## MgPd3Au12 (space group P4/mmm, tetragonal), V_Pd[0] defect (site 1 of 2), 32-atom supercell
r²SCAN results
mean outward shift of the defect site's first shell of neighbours: -0.031 Å
largest shift of a host atom: 0.049 Å

## Y3AsS2 (space group Immm, orthorhombic), (100) surface plane, 5.9 Å slab
HSE results
density of states within about 0.2 eV of the Fermi level: 0.282 states/eV per atom

## TaAl6 (space group I4/mmm, tetragonal)
MACE-MPA-0 (machine-learned potential) results
lowest optical phonon at the zone centre (negative if imaginary): 44.88 cm⁻¹

## Cs2SnBrCl3I2 (space group Fmm2)
r²SCAN results
volume: 38 Å³/atom

## Sc3Te2S2 (space group P-1, triclinic), Br_S defect, 1 of 10 replaced
GGA-PBEsol results
density of states within about 0.4 eV of the Fermi level: 0.360 states/eV per atom

## Au3Cu (space group Pm-3m, cubic), Ta_Au defect, 1 of 24 replaced
GGA-PBEsol results
substitution energy: 0.4 eV

## InGaAl6N8 (space group P3m1)
r²SCAN results
energy of formation: -1.3 eV/atom

## wurtzite magnesium selenide (space group P63mc, hexagonal), Se_i[0] defect, 36-atom supercell
HSE06@PBE results
calculated widest gap near the Fermi level: 2.967 eV
calculated gap between filled and empty levels: 2.967 eV
experiment: undoped MgSe (zinc blende, F-43m): band gap = 4.05 eV (300 K)

## La2PoH4 (space group R-3m, rhombohedral), La_i[0] defect, 49-atom supercell, referenced to the pure elements
r2SCAN+rVV10 results
defect formation energy: 4.2 eV

## MgCd7S4Se4 (space group P1, triclinic), Zn_Cd defect (site 2 of 7), 1 of 14 replaced
rVV10 results
calculated widest gap near the Fermi level: 0.801 eV
calculated gap between filled and empty levels: 0.801 eV

## potassium tetrafluoromanganate(III) (space group P21/c, monoclinic), (010) surface plane, 11.5 Å slab
HSE results
largest spin moment on one atom: 3.441 μB

## Heusler TiCo2Al (space group Fm-3m), (110) surface, 8.1 Å film
DFT-LDA results
work function: 4.9 eV